Computed values

## Q³ α-cristobalite SiO₂(101) surface (4.9 SiOH nm⁻²), band of the In-O stretch of OH bonded to In (one mode per cell) at the reacting site after the step In-O-H* + HfCl4 → In-O-HfCl3* + HCl (earlier: InMe3 binds at O-H and loses Me as CH4, then H2O replaces the grafted group's Me with OH, releasing CH4 (twice)), cell area 1.6 nm²
r2SCAN+rVV10 results
remark: the product may have lower forms
⟨d⟩ of the stretching bonds: 1.997 Å
Cartesian IFC between the bonded atoms in the bond direction: 15.8 eV/Å²